First-principles data

Ge2 La1 Pd1 Pt1 (P4/nmm) / r²SCAN / magnitude of CQ(Pd) 43.5 MHz / highest pure quadrupole resonance frequency of palladium 13.0 MHz
KAgTeBr6 (P312) / r2SCAN+rVV10 / shortest Te–Br bond length 2.73 Å / shortest Ag–Br bond length 2.85 Å / shortest K–Br bond length 3.23 Å
NaH2AsO4·H2O (P212121) / r²SCAN / magnitude of CQ(As) 75.7 MHz / highest pure quadrupole resonance frequency of arsenic 41.3 MHz
Ga4 Ir3 La1 (P4/mmm) / r²SCAN / bare conduction-electron plasma energy Ep 5.10 eV / minimum principal-axis bare plasma energy ħω_p,min 4.38 eV / lowest-energy plasmon 14.50 eV / plasmonic quality factor −ε1/ε2 at 633 nm 0.01 / solar-weighted absorptance of an optically thick sample 38 % / visible light transmission (VLT) through a 10 nm film 23 %
F9 Ni2 Pb1 (C2) / r2SCAN+U / atomic volume 12.6 Å³/atom
nickel orthotitanate (Fd-3m) / HSE06 / calculated band gap 3.94 eV
Al1 Bi2 Hf4 (I4/mcm) / r²SCAN / n(Bi 6p) per atom summed over filled states 3.5 / centroid of the occupied Bi 6p PDOS (EF = 0) -3.02 eV
H2 Mg3 O10 S2 (P43212) / r2SCAN shifted to the HSE06 gap / optical absorption edge at 1 μm⁻¹ (direct transitions only) 8.58 eV / calculated absorption edge offset above Eg 0.81 eV / optical absorption edge at 10 μm⁻¹ (direct transitions only) 9.67 eV / optical absorption coefficient for vertical transitions at a wavelength of 589 nm 0.00 per μm / limiting efficiency of a 0.5-micrometre-thick solar cell based on the direct absorption spectrum 0.0 %